Calculated properties

1. bare Ge(100), with buckled dimers (p(2×2)), surface Ge atom (bonded to 3 Ge, and to O of the adsorbate; 0.6 Å below the adsorbate-free surface's top heavy atom) beside intact adsorbed iPrOH, coverage 0.78 per nm²: r²SCAN on r²SCAN+rVV10 geometries Bader charge on Ge in the ground state 0.27 e, q_Bader(Ge) with the core hole (hole charge included) 0.07 e